crystal  case  theory  remark  result
hydroxylated low-cristobalite SiO₂(101) with 4.9 non-geminal silanols per nm²  etch step (*O)3SiH + H2O(g) → (*O)2SiH(OH) + *OH (H2O breaking the Si-O back bond), lateral cell area of 1.63 nm²  ωB97M-V//r²SCAN+rVV10 with a CCSD(T) cluster correction  r2SCAN+rVV10 missed its lab check on barriers  activation energy from the adsorbed state 2.00 eV; TS energy relative to separated reactants 1.38 eV; transition-state energy relative to the final state, E_TS − E_FS 0.93 eV
native oxide of Co metal (wurtzite CoO(0001) model, 5.7 bridging OH groups per nm²)  reaction HfCl4 → HfCl3* + Cl*, lateral cell area: 1.40 nm²  r²SCAN+rVV10  this method missed its lab check on barriers; includes a rearrangement of the surface  activation barrier from the adsorbed state 0.29 eV
α-AlF₃ (01-12) surface with one additional AlF₃ unit on it  ligand transfer F* + SiCl4 → Cl* + SiFCl3, which hands Cl to the added Al atom (originally bonded to 5 F; already with 2 Cl in place of as many F), lateral cell area of 1.92 nm²  r²SCAN+rVV10  this method missed its lab check on barriers; a higher saddle may lie on the way; the barrier may be largely the molecule's release from another site  activation energy from the adsorbed state 0.77 eV; TS energy relative to separated reactants 0.07 eV
(0001)-oriented β-Si₃N₄ capped with F and NH at respective areal densities of 6.0 and 6.0 per nm²  etch step (*N)2(*NH)SiF + HF(g) + H2O(g) → (*N)2SiF2···*NH2 + H2O(g) (HF adding across the Si-N back bond (to *NH), with H2O as the proton's relay), periodic slab with a lateral area of 1.50 nm²  HSE06-D3(BJ)//r²SCAN+rVV10 with a ωB97M-V cluster correction  r2SCAN+rVV10 missed its lab check on barriers  activation energy from the adsorbed state 1.46 eV; barrier height relative to the separated reactants 0.58 eV; energy barrier for the back reaction from the adsorbed product complex 0.57 eV
Si(111) with one H on each top Si atom  etch step (*Si)GeH(OH)2 + H2O(g) → *SiH + GeH(OH)3(g) (H2O breaking the last Ge-Si back bond), lateral cell area of 1.15 nm²  RPBE//r²SCAN+rVV10  r2SCAN+rVV10 missed its lab check on barriers  activation energy from the adsorbed state 1.69 eV; TS energy relative to separated reactants 1.59 eV; energy barrier of the back reaction from the adsorbed products 1.59 eV
amorphous HfO₂ with 6.7×10¹⁴ OH/cm²  reaction C3H9OSi* + H* → C3H10OSi at a full inhibitor layer of (dimethylamino)trimethylsilane (bound by SiMe3(NMe2) + H* → SiC3H9* + C2H7N; 2.5 per nm²), lateral cell area: 1.19 nm²  r²SCAN+rVV10  this method missed its lab check on layers' densities and losses; one patch of a glass that a learned potential made  activation energy 0.80 eV; energy of reaction to the adsorbed products 0.79 eV; energy change of reaction, with the gaseous product released from the surface 2.28 eV; by-product desorption energy 1.49 eV
(2×1) Si₀.₅Ge₀.₅(100) with one hydrogen atom chemisorbed on each atom of the surface dimers  etch step (*Ge)2Si(OH)2 + H2O(g) + H2O(g) → (*Ge)Si(OH)3 + *GeH + H2O(g) (H2O breaking the Si-Ge back bond, with a second H2O as the proton's relay; once the site has reacted with 1 H2O), at the silicon atom that originally has 1.64 and 1.65 Å Si-O bonds and 2.38 and 2.39 Å Si-Ge bonds, losing the 2.38 Å bond, 1.22 nm² per cell  HSE06-D3(BJ)//r²SCAN+rVV10  r2SCAN+rVV10 missed its lab check on barriers; a higher saddle may lie on the way; one random arrangement of the alloy; the saddle covers only part of the step  activation energy from the adsorbed state 1.36 eV; barrier height relative to the separated reactants 0.32 eV; energy barrier for the back reaction from the adsorbed product complex 1.20 eV
4H-SiC(0001) with bilayer-height steps and H termination away from the reaction site  reaction BH2* → BH* + H* (decomposition of an adsorbed fragment; the group's H moves to a surface C atom that is two bonds from its site) at two neighbouring atoms of a step's edge (C-BH2 and bare C), 2.62 nm² slab cell  HSE06-D3(BJ)//r²SCAN+rVV10  r2SCAN+rVV10 missed its lab check on barriers  activation barrier 0.87 eV
bare Ge(001)-(2×1) surface, biaxial strain +1.5%  reaction SiHCl3(g) → SiHCl2* + Cl* (dissociative adsorption; the two halves go to facing atoms of two dimer rows) at whichever two nearby dimer atoms give the lowest path (bare Ge and bare Ge), 2.64 nm² slab cell  rev-vdW-DF2//r²SCAN+rVV10  r2SCAN+rVV10 missed its lab check on barriers  activation energy from the adsorbed state 0.10 eV; transition state energy with respect to the isolated reactants -0.32 eV; reverse barrier height E_b,rev 0.75 eV; overall energy barrier (largest rise from any state to a later one) 0.10 eV
bare Ru(0001)  reaction NH3 → NH2* + H* (dissociative adsorption), 1.01 nm² cell  r²SCAN+rVV10  this method missed its lab check on barriers  activation energy from the adsorbed state 1.23 eV; transition state energy with respect to the isolated reactants -0.06 eV; reverse barrier height E_b,rev 1.44 eV
Si(001)-2×1 with H background coverage around the reaction site and one Sb atom just beneath that site  reaction B2H6(g) → BH3* + BH3(g) (dissociative adsorption) at the two atoms of one dimer (bare Si and bare Si), 2.36 nm² slab cell  rev-vdW-DF2//r²SCAN+rVV10  r2SCAN+rVV10 missed its lab check on barriers; the products lie above the transition state; the saddle covers only part of the step  activation energy from the adsorbed state 0.78 eV; transition state energy with respect to the isolated reactants 0.53 eV; E_a,overall incl. desorption (largest energy increase from any state to a later one) 1.15 eV
hydroxylated α-Al2O3(0001), with 15.3 bridging OH per nm²  reaction O-AlMe2* + O3 → O-AlMe(CH2-OOOH)* (oxidant's insertion; following O-H* + AlMe3 → O-AlMe2* + CH4; the grafted Al is bonded to one O and one OH of the surface), 1.37 nm² cell  r²SCAN+rVV10  not checked against measurements; a higher saddle may lie on the way; an electron probably moves on adsorption; its electronic state is in doubt; one determinant describes ozone poorly; the surface has already gained unpaired spins  activation energy from the adsorbed state 0.95 eV; overall energy barrier (largest rise from any state to a later one) 0.95 eV